Computed values

orthorhombic HfZr2MoSi4 (Pmmm) was studied in PET-OMAD-S (machine-learned potential), where its cell volume per atom equals 16.5 Å^3/atom.